- SnV3 (Cmcm), (0 0 1) face, terminated by SnV3 over SnV3: DFT (r2SCAN) mean in-plane tensile surface stress 1.5 N/m